Q: What does r²SCAN+rVV10 give for the neutral Vac_Al defect in Al6Ge5 (space group R-3c)?
A: The total magnetic moment change ΔM upon vacancy formation is 0.00 μB.

Task: estimate the r²SCAN+rVV10 result for a neutral Cd vacancy in MgCdTe2 (space group P-4m2).
Answer: total magnetic moment change ΔM upon vacancy formation 1.98 μB

Task: estimate the r²SCAN result for a neutral S vacancy in Sr2SiS4 (space group P21/m).
Answer: total magnetic moment change ΔM upon vacancy formation 0.00 μB

Q: What does r²SCAN give for a neutral O vacancy in NaInSi2O6 (space group C2/c)?
A: The total magnetic moment change ΔM upon vacancy formation is 0.00 μB.

Q: What does r²SCAN+U give for the neutral Vac_O defect in Ni3(AsO4)2 (trinickel bis(arsenate)) (space group P21/c)?
A: The total magnetic moment change ΔM upon vacancy formation is 0.00 μB.

Q: What does GGA-PBEsol give for the neutral Vac_Pd defect in CaPd2Ag (space group I4/mmm)?
A: The total magnetic moment change ΔM upon vacancy formation is 0.00 μB.

Q: What does r²SCAN+U give for the neutral Vac_O defect in Ni17O4(AsO6)2(AsO4)4 (space group P2/m)?
A: The total magnetic moment change ΔM upon vacancy formation is 0.00 μB.

Q: What does r²SCAN give for the neutral Vac_O defect in CaTeO4 (calcium tellurate) (space group Pbcn)?
A: The total magnetic moment change ΔM upon vacancy formation is 0.00 μB.

Task: estimate the r²SCAN+rVV10 result for a neutral Se vacancy in HgIn2Se4 (space group I-4).
Answer: total magnetic moment change ΔM upon vacancy formation 0.00 μB

Q: What does r²SCAN give for a neutral O vacancy in Sr2NiScPO3 (space group P4/nmm)?
A: The total magnetic moment change ΔM upon vacancy formation is 0.78 μB.

Task: estimate the r²SCAN result for the neutral Vac_O defect in ZnRu2O6 (space group P42/mnm).
Answer: total magnetic moment change ΔM upon vacancy formation 1.99 μB

Task: estimate the r²SCAN+rVV10 result for a neutral Te vacancy in Li2SrSnTe4 (space group I-42m).
Answer: total magnetic moment change ΔM upon vacancy formation 0.00 μB

Task: estimate the HSE result for the neutral Vac_Se defect in ordered Cd0.75Zn0.25Se (space group P-43m).
Answer: total magnetic moment change ΔM upon vacancy formation 0.00 μB

Task: estimate the r²SCAN result for the neutral Vac_N defect in Zr2SiN (space group P63/mmc).
Answer: total magnetic moment change ΔM upon vacancy formation 0.00 μB

Q: What does r²SCAN give for the neutral Vac_C defect in ordered Nb2In0.5Al0.5C (space group P-6m2)?
A: The total magnetic moment change ΔM upon vacancy formation is 0.00 μB.

Task: estimate the r²SCAN+rVV10 result for the neutral Vac_Tl defect in TlPrTe2 (space group R-3m) (remark: 4f moments left out).
Answer: total magnetic moment change ΔM upon vacancy formation 0.00 μB

Q: What does r²SCAN give for the neutral Vac_Al defect in InAl2N3 (space group Cmc21)?
A: The total magnetic moment change ΔM upon vacancy formation is 3 μB.

Task: estimate the r²SCANh result for the neutral Vac_O defect in NiWO4 (nickel tungsten oxide) (space group P2/c).
Answer: total magnetic moment change ΔM upon vacancy formation 0.00 μB

Q: What does r²SCAN+rVV10 give for the neutral Vac_Se defect in BiScSe3 (space group P21/m)?
A: The total magnetic moment change ΔM upon vacancy formation is 0.00 μB.

Q: What does r²SCAN give for the neutral Vac_Cu defect in stannite-type Cu2HgSnS4?
A: The total magnetic moment change ΔM upon vacancy formation is 0.00 μB.

Task: estimate the r²SCAN+rVV10 result for the neutral Vac_O defect in BaPb3O4 (space group P-3m1).
Answer: total magnetic moment change ΔM upon vacancy formation 0.00 μB

Q: What does DFT-LDA give for the neutral Vac_Th defect in ThPdAl (space group P-62m)?
A: The total magnetic moment change ΔM upon vacancy formation is 0.00 μB.

Task: estimate the r²SCAN result for the neutral Va_O defect in NiVO4 (space group C2/m).
Answer: total magnetic moment change ΔM upon vacancy formation 2 μB

Q: What does r²SCAN give for the neutral Vac_O defect in Ba2PdO3 (space group Immm)?
A: The total magnetic moment change ΔM upon vacancy formation is 0.00 μB.

Q: What does r²SCAN give for the neutral Vac_O defect in Li4Cu3Mn3Sn2O16 (space group C2/m)?
A: The total magnetic moment change ΔM upon vacancy formation is -2 μB.

Q: What does r²SCAN+rVV10 give for the neutral Vac_Te defect in Tl3GeTe3 (space group P-1)?
A: The total magnetic moment change ΔM upon vacancy formation is 0.00 μB.

Task: estimate the r²SCAN+rVV10 result for the neutral Vac_Se defect in CsLuCdSe3 (space group Cmcm).
Answer: total magnetic moment change ΔM upon vacancy formation 0.00 μB

Task: estimate the r²SCAN result for the neutral Vac_Br defect in Ca2AsBr (space group R-3m).
Answer: total magnetic moment change ΔM upon vacancy formation 1 μB

Task: estimate the r²SCAN+U result for a neutral O vacancy in KNa2FeO3 (space group Pnma).
Answer: total magnetic moment change ΔM upon vacancy formation 0.00 μB

Q: What does r²SCAN give for the neutral Vac_Ir defect in IrPt2 (space group P-3m1)?
A: The total magnetic moment change ΔM upon vacancy formation is 0.00 μB.

Task: estimate the r²SCAN+rVV10 result for the neutral Vac_S defect in CsKGeS3 (space group C2/m).
Answer: total magnetic moment change ΔM upon vacancy formation 0.00 μB

Q: What does r²SCAN+U give for the neutral Vac_Mn defect in hexagonal caesium manganese fluoride (space group P63/mmc)?
A: The total magnetic moment change ΔM upon vacancy formation is 3 μB.